DFT results

At the r²SCAN-L level, Ti2S in P-3m1 (on the lattice of Zr2S) (remark: doubtful) shows a mean magnitude of the group velocity on the Fermi surface of 1.857 10⁵ m/s.